With rev-vdW-DF2, we obtain for the band of the Si-O stretch of OH bonded to Si (mixed with the bend of OH bonded to Si; motion of the slab's own bonds; the higher in wavenumber of 2 such; one mode per cell) at the reacting site after the step O-H* + SiMe3(OMe) → O-SiMe2(OMe)* + CH4 on SiO2 (amorphous, surface OH: 4.1 nm⁻²) (1.5 nm² cell) (remark: not checked against measurements; one small patch, and a learned potential made the glass; the product may have lower forms) an infrared intensity (per cell, field normal to the surface) of 97 km/mol.
With TASK on r2SCAN geometries, we obtain for MgZnO2 (Pmc2₁) with 12.5% Sn substitution for Mg (2.6×10²¹ cm⁻³) (ordered alloy, periodic array of neutral dopants, at the undoped r2SCAN lattice, no spin-orbit coupling) (remark: not checked against measurements; the host is distorted throughout the cell) a shift of the valence band edge on doping (aligned at the host's cores) of -0.066 eV, a spectral weight kept by the valence band edge of 81 % and a share of the valence band edge on Sn of 0.1 %.
Calculations on a Si vacancy near the interface of pseudomorphic Si0.5Ge0.5 on Si(001) (4.8 Å into the Si from interface 1, at a site bonded to 4 Si) with hybrid DFT (HSE06) (remark: one site in one model; this method missed its lab check) yield a transition level above valence band of Si (-1/-2) of 0.83 eV and a transition level below conduction band of Si (-1/-2) of 0.29 eV.
With RPBE ΔSCF on r2SCAN+rVV10 geometries, we obtain for an N atom (in a molecule with no bond to the surface; bonded to 2 C and Si) of intact adsorbed SiH3(NiPr2) on bare Rh(111) (coverage 1.01 per nm²) (remark: not checked against measurements; at best metastable, as a reacted form is lower; the hole is probably overscreened in this small cell) a core-level N 1s binding-energy shift (relative to N bonded to 2 C and Si in gaseous SiH3(NiPr2), after adding the adsorbate-free surface's work function) of -0.70 eV.
Calculations on cleavage through a sheet of Ta on Cu sites in the (100) plane of Cu [Fm-3m] (3.92 Ta per nm² or 1 per 4 primitive cells of the plane, neutral cell, cut between atomic planes 1.79 Å apart, with Ta on the relaxed surface after cleaving) with DFT (r2SCAN) yield a work function (of the face with Ta) of 4.26 eV.
With hybrid DFT (HSE06), we obtain for a substitutional Pb impurity at the Zr site (Pb_Zr) in monoclinic zirconia [No. 14] (charge +1, spin 1/2, about C1 symmetry, nucleus: Zr with 7 O at 2.06 to 2.28 Å, 2.13 Å from the atom with the most spin) (remark: the isotropic part is numerically unsure by about 3 MHz; the isotropic part lacks core polarization) an isotropic ⁹¹Zr hyperfine coupling a of 8.94 MHz.
Calculations on O on C's site next to interstitial H in 4H-SiC [P63mc] (on the hexagonal site of C, net spin 0 μB at charge +3 and 1 μB at charge +2) with DFT (r2SCAN) (remark: one charge is never the lowest (negative U); the pair isn't bound at some charges; such energies were too low in their lab check) yield a vertical emission energy if radiative (electron capture at charge +3) of 0.92 eV, a vertical photoionization energy (electron release from charge +2) of 2.53 eV, a vertical emission energy if radiative (hole capture at charge +2) of 0.08 eV and a vertical photoionization energy (hole release from charge +3) of 1.69 eV.
Calculations on a zero-bias MIM junction of FE ZrO2(001) (Pca2_1) with Mo(110) on both sides (8 cation planes thick, bcc Mo strained to fit the film, abrupt single-domain model, polarization counted from cubic fluorite, with 1/2 O added for each outermost cation at its top interface, at the top electrode) with RPBE on r2SCAN+rVV10 geometries (remark: the same calculation in r2SCAN+rVV10 missed its lab check; includes any change in the interface's bonding) yield a change in the electron barrier on polarization switching (pointing away from the electrode minus toward it) of -0.12 eV.
Calculations on single Re atom on unsupported 1H-phase WSe2 monolayer with one substitutional O at an upper-face Se site (at its deepest site) with r2SCAN+rVV10 (remark: a lower state that displaces an atom of the sheet isn't counted) yield a shortest Re-Se distance of 2.43 Å.
With r2SCAN-D4//ωB97X-D3(BJ), we obtain for the gas-phase ligand exchange Ti(N(CH3)2)3Cp + Si2H6 → TiH(N(CH3)2)2Cp + CH3N(CH3)SiH2SiH3 (remark: not checked against measurements) an activation enthalpy at 298 K (from separated reactants, singlet path) of 52.6 kJ/mol.
Calculations on Si–Si bond oxidation in SiF3-SiH3 (Si cluster model) by aqueous HO2⁻ (3 further explicit waters, etchant at 1 mol/L, multistep oxidation) with r2SCAN-D4/SMD//B3LYP-D4 (remark: this method missed its lab check) yield a Gibbs energy of the fourth transition state relative to the separated reactants (Si-O forms, Si-Si breaks, O-O breaks and H transfer, 25 °C) of -56.1 kJ/mol.
Calculations on H interstitial in amorphous In-W-O (In:W = 14:1) with HISS (remark: a learned potential made the glass; the activation energy is too high, to judge by measurements on In-Ga-Zn oxides) yield a standard deviation over samples of the long-range migration barrier from the deepest site (charge +1) of 0.20 eV.
With DD-PBE0 on HSE06 geometries, we obtain for a substitutional Sn impurity at the Zn site next to a substitutional Mg impurity at the Zn site (Sn_Zn–Mg_Zn) in zincite (zinc oxide) (charge +1, spin 1/2, about Cs symmetry, nucleus: Sn with 4 O at 2.02 to 2.03 Å, part of the defect and with the most spin) (remark: probably depends on the cell's size; the isotropic part lacks core polarization) an isotropic ¹¹⁹Sn hyperfine coupling a of -9223 MHz and an axial ¹¹⁹Sn hyperfine coupling b (A∥ = a + 2b) of -0.28 MHz.
With ωB97M-V/SMD//B3LYP-D4, we obtain for the intermediate in the aqueous cleavage of the Si-Si bond of SiF-Si at a corner of a ten-atom cage cut from silicon and capped with H, as on a (111) face (a cluster model of silicon) by HF with H3O⁺ (3 further explicit waters, etchant at 1 mol/L, its parts already together, associative path; at this point: adduct) a Si-Si Wiberg bond order (bond to the leaving group) of 0.82, an intrinsic atomic orbital charge on the central Si of 0.74 e and an intrinsic atomic orbital charge on the leaving Si of 0.09 e.
With G0W0@ωB97X-D3(BJ)//ωB97X-D3(BJ), we obtain for gaseous Te(NMe2) (name: (dimethylamido)tellurium) (remark: not checked against measurements) a binding energy of occupied level 13 (counted from the highest, with levels of like energy grouped) of 18.2 eV, a binding energy of occupied level 14 (counted from the highest, with levels of like energy grouped) of 18.7 eV, a binding energy of occupied level 15 (counted from the highest, with levels of like energy grouped) of 21.1 eV, a binding energy of occupied level 16 (counted from the highest, with levels of like energy grouped) of 23.4 eV and a binding energy of occupied level 17 (counted from the highest, with levels of like energy grouped) of 28.2 eV.
With DFT (r2SCAN), we obtain for a Ga atom (bonded to 5 O; 3.56 Å from the defect) at an O vacancy holding one H (charge -1; as H on metal; the missing O was bonded to 1 Ga and 2 Zn; nearest metals Zn at 1.6 Å, Ga at 1.6 Å, Zn at 2.6 Å, Zn at 2.7 Å and Zn at 3.4 Å) in a-In–Ga–Zn–O with cation ratio In:Ga:Zn = 2:1:1 (remark: not checked against measurements; a learned potential made the glass; it may ionize in a larger cell; metals trap two of the electrons, and in HSE06 such forms are almost never as stable as charge +1; without the cell's charged background, about 0.2 eV higher per unit of positive charge; with the core hole its sign may differ) an initial-state Ga 1s binding-energy shift (relative to its element's mean in the defect-free film) of -0.37 eV and an initial-state Ga 1s binding-energy shift (relative to the same atom without the defect) of 0.03 eV.